We ran EAM (force field) on CoPtAl<sub>2</sub> (Fm-3m, No. 225) (remark: without LO-TO splitting) and found that its highest phonon wavenumber at q = 0 (without LO–TO splitting) is 261 cm^-1.